Crystal  Theory  Remark  Result
single adatom of Co on the Ru(0001) substrate capped with one pseudomorphic Pd layer  transition-state theory on r2SCAN+rVV10  not checked against measurements; the added element's arrangement is assumed; only a scale, as the barrier is under 3 kT  hopping rate per path in the easiest direction at 25 °C 1.7e+11 s⁻¹; hopping rate per path in the easiest direction at 100 °C 2.8e+11 s⁻¹; hopping rate per path in the easiest direction at 250 °C 5e+11 s⁻¹; hopping rate per path in the easiest direction at 400 °C 6.8e+11 s⁻¹
individual iridium atom adsorbed on the (111) surface of copper under an equibiaxial compressive strain of 1.5%  transition-state theory on PBEsol with r2SCAN+rVV10's prefactor  not checked against measurements  hopping rate per path in the easiest direction at 25 °C 4.5e+10 s⁻¹; hopping rate per path in the easiest direction at 100 °C 9.7e+10 s⁻¹